{"formula": "LaSi2P6", "sg": "Cmc2_1, orthorhombic", "case": "(130) surface plane, terminated by P (out of LaSiP2), with P, 3 P, LaSiP (out of LaSiP2) and LaSiP beneath", "xc": "r2SCAN", "outer atoms move out from slab middle (P) [Å]": 0.41}
{"formula": "m-HfO2", "case": "pair made of a Ca atom occupying a Hf lattice site and a S atom occupying an O lattice site", "xc": "HSE06", "net spin moment (charge +2) [μB]": 0, "net spin moment (charge 0) [μB]": 0, "net spin moment (charge -2) [μB]": 0}
{"formula": "Pt5Ga3", "sg": "Cmmm", "case": "(110) surface, ending in half a plane of Ga over Pt and, on the other side, ending in half a plane of Ga over 2 Pt", "xc": "r2SCAN", "mean surface energy [J/m²]": 1.21, "mean tensile surface stress averaged over directions [N/m]": 1.7}
{"formula": "ScMgPd2Ga2", "sg": "P-3m1, trigonal", "case": "(10-10) surface plane, PdGa-terminated, with PdGa beneath", "xc": "r2SCAN", "work function [eV]": 4.33}
{"formula": "YCo3P2", "sg": "Pmmn, orthorhombic", "case": "(001) surface plane, Y-terminated, with 2 Co beneath", "xc": "r2SCAN", "work function [eV]": 3.07}
{"formula": "AlN", "case": "pair made of a Ca atom occupying an Al lattice site and a Zn atom occupying an Al lattice site", "xc": "HSE06", "remark": "another spin is within 0.1 eV", "net spin moment (charge +1) [μB]": 1}
{"formula": "La2YMg6", "sg": "P6/mmm, hexagonal", "case": "(10-10) surface plane, LaMg2-terminated, with YMg2 beneath", "xc": "r2SCAN", "tensile surface stress averaged over directions [N/m]": 0.6}
{"formula": "In2TeO6", "sg": "P321", "case": "interstitial Te", "xc": "r²SCAN with HSE06 band edges", "remark": "further charges may be stable", "zero phonon line (electron capture at charge +6) [eV]": 2.11, "relaxation energy (electron capture at charge +6) [eV]": 0.80, "mean phonon energy (electron capture at charge +6) [meV]": 36, "lower bound on the Huang Rhys factor (electron capture at charge +6)": 22.0, "classical barrier to nonradiative capture (electron capture at charge +6) [eV]": 0.54, "emission peak if radiative (electron capture at charge +6) [eV]": 1.31}
{"formula": "Ag2CdO4", "sg": "I4_1/a, tetragonal", "xc": "r²SCAN with HSE06 band edges", "remark": "only lower bounds", "p type limit above valence band [eV]": 0.25, "n type limit below conduction band [eV]": -1.06}
{"formula": "Rb2WO4", "sg": "C2/m, monoclinic", "case": "(001) surface plane, O-terminated, with O and Rb beneath, from the bulk band edges", "xc": "r2SCAN", "ionization potential [eV]": 6.77}
{"formula": "M-YTaO4", "sg": "C2/c, monoclinic", "xc": "r²SCAN with HSE06 band edges", "remark": "only lower bounds", "p type limit above valence band [eV]": 1.19, "n type limit below conduction band [eV]": 0.49}
{"formula": "Bi4V2O11", "sg": "P-1, triclinic", "case": "Pb atom occupying a Bi lattice site, Wyckoff 2i, x = 0.26, y = 0.09, z = 0.35, growth conditions giving the defect its lowest formation energy", "xc": "r²SCAN with HSE06 band edges", "formation energy with Fermi level in mid gap [eV]": 1.22}